At the HSE06 on r2SCAN geometries level, an O atom (bonded to 1 In and 2 Zn at 1.93 to 2.17 Å) in amorphous InGaZnO4 generated with a cooling rate of 270 K/ps (defect-free, melt-quenched sample 4) (remark: such values missed their lab check; a learned potential made the glass) shows a quadrupole coupling C_Q of ¹⁷O of -3.31 MHz.